According to r2SCAN+D4, the (100) face of MgCd2SSe2 (space group #36) (d_slab = 18.9 Å) (remark: doubtful: it includes the strain energy of another functional's geometry) has a γ_surf of 0.45 J/m².
According to LDA, Sn substituting for Mg (Sn_Mg) (site 3 of 3) in Mg5Ag6Al (space group #12) (1 of 10 replaced) (remark: doubtful: it includes the strain energy of another functional's geometry) has a substitution energy of 0.69 eV.
According to r2SCAN+D3(BJ), P substituting for S (site 1 of 4) in AuAsS4 (space group P-1) (1 in 24) has a lattice constant a of 5.688 Å, a b of 6.962 Å, a c lattice constant of 7.980 Å, an average distance from the dopant site to its 2 nearest neighbors of 2.201 Å and a ΔV_atom/V_atom of -3.730 %.
According to r2SCAN, the (001) surface of MgIr2O6 (space group P42/mnm) (18.5 Å film) has an electronic density of states near the Fermi level (within about 0.2 eV) of 0.526 states/eV per atom.
According to optPBE-vdW, Rh4ScSn7 (space group #74) (intermediate pair) has an electronic density of states near the Fermi level (within about 0.4 eV) of 0.455 states/eV per atom.
According to HSE06, the (111) face of TiRh3 (space group #221) (d_slab = 11.0 Å) (remark: doubtful: it includes the strain energy of another functional's geometry) has a γ_surf of 2.34 J/m².
At the r2SCAN level, the (100) face of baryte (BaSO4) (d_slab = 8.8 Å) shows an electron affinity χ of 0.79 eV.
In the lab, CoPt3 (Cu3Au type, Pm-3m) shows an ordered moment of 1.64 μB (for Co, atomically ordered). According to PBEsol, CoPt3 (space group P4/mmm) has a stiffness matrix element C12 of 147.6 GPa, a stiffness matrix element C13 of 209.3 GPa, a stiffness matrix element C33 of 359.9 GPa, a stiffness matrix element C44 of 113.8 GPa, a largest atomic spin magnetic moment of 1.945 Bohr magnetons and a ν (Hill average) of 0.331.